Simulation summary

## tetragonal Ge₃IrSr (I4mm, #107)
MACE-MPA-0 (machine-learned potential) results
volume: 21 Å3/atom

## orthorhombic BaGe₂Ru₂ (Fddd, #70), (010) plane strained biaxially by +3%
DFT (PBEsol) results
volume: 22 Å3/atom